{"compound": "Zn₃CoMn₃O₇", "space_group": "P6₃, hexagonal", "method": "DFT (r2SCAN)", "crystallographic density D_x [g/cm^3]": 5.13, "ΔE vs. competing phases [meV atom⁻¹]": 86, "cohesive energy E_c [eV/atom]": 4.42}
{"compound": "Ta2Si2C5", "space_group": "P-3m1", "method": "DFT (r2SCAN)", "crystallographic density D_x [g/cm^3]": 8.07, "ΔE vs. competing phases [meV atom⁻¹]": 349, "cohesive energy E_c [eV/atom]": 7.13, "DOS at E_F [per eV per atom]": 0.20}
{"compound": "Bi₃Mo₄As₃Te₈", "space_group": "P3, trigonal", "method": "r2SCAN+rVV10", "crystallographic density D_x [g/cm^3]": 7.08, "ΔE vs. competing phases [meV atom⁻¹]": 144, "cohesive energy E_c [eV/atom]": 3.53}
{"compound": "PtTlSb", "space_group": "F-43m", "method": "r2SCAN+rVV10", "crystallographic density D_x [g/cm^3]": 12.28, "ΔE vs. competing phases [meV atom⁻¹]": 173, "cohesive energy E_c [eV/atom]": 3.92, "DOS at E_F [per eV per atom]": 0.36}
{"compound": "YMn₁₁Ge₁₁O₃₃(BO₃)", "space_group": "P1, triclinic", "method": "hybrid DFT (HSE06)", "crystallographic density D_x [g/cm^3]": 4.79}
{"compound": "LiY₄AlSi₂", "space_group": "I4/mcm, tetragonal", "method": "DFT (r2SCAN)", "crystallographic density D_x [g/cm^3]": 3.81, "ΔE vs. competing phases [meV atom⁻¹]": 35, "cohesive energy E_c [eV/atom]": 4.47, "DOS at E_F [per eV per atom]": 0.64}
{"compound": "Sr₁₄Ni₇O₂₇", "space_group": "P3, trigonal", "method": "DFT (r2SCAN)", "crystallographic density D_x [g/cm^3]": 5.45, "ΔE vs. competing phases [meV atom⁻¹]": 4, "cohesive energy E_c [eV/atom]": 5.07}
{"compound": "Mg₂Al", "space_group": "Fddd, orthorhombic", "method": "DFT (r2SCAN)", "crystallographic density D_x [g/cm^3]": 1.98, "ΔE vs. competing phases [meV atom⁻¹]": 51, "cohesive energy E_c [eV/atom]": 2.30, "DOS at E_F [per eV per atom]": 0.33}
{"compound": "LiBr", "space_group": "F4̄3m, cubic", "method": "r2SCAN+rVV10", "crystallographic density D_x [g/cm^3]": 2.95, "ΔE vs. competing phases [meV atom⁻¹]": 16, "cohesive energy E_c [eV/atom]": 3.27, "experimental value": "LiBr (Fm-3m): density = 3.464 g/cm³ (298 K, given as specific gravity); LiBr (NaCl type, Fm-3m): cohesive energy = 3.23 eV per atom"}
{"compound": "Mg₁₂Cu₂Zn₇", "space_group": "P3̄, trigonal", "method": "DFT (r2SCAN)", "crystallographic density D_x [g/cm^3]": 3.91, "ΔE vs. competing phases [meV atom⁻¹]": 74, "cohesive energy E_c [eV/atom]": 1.89, "DOS at E_F [per eV per atom]": 0.32}
{"compound": "TaTe₂", "space_group": "C2/m, monoclinic", "method": "r2SCAN+D4", "crystallographic density D_x [g/cm^3]": 8.95, "ΔE vs. competing phases [meV atom⁻¹]": 11, "DOS at E_F [per eV per atom]": 0.38, "experimental value": "TaTe2 (phase not stated): density = 9.4 g/cm³ (monoclinic)"}
{"compound": "Ga₂GeS", "space_group": "I4̄2d, tetragonal", "method": "r2SCAN+rVV10", "crystallographic density D_x [g/cm^3]": 4.65, "ΔE vs. competing phases [meV atom⁻¹]": 15, "cohesive energy E_c [eV/atom]": 3.67}